First-principles data

compound; case; functional; remark; E_b [meV/Å²]; interlayer slip barrier [meV per unit cell]; barrier height per unit area along the sliding path [meV/Å²]
a parallel bilayer of WSi2N4 sliding from AbBcBbA BcCaCcB to AbBcBbA CaAbAaC stacking; at +4% biaxial strain, sites lettered from the bottom, anions in capitals; optB86b-vdW; "not checked against measurements; this method probably binds layers somewhat too strongly"; 27.58; 16.63; 2.099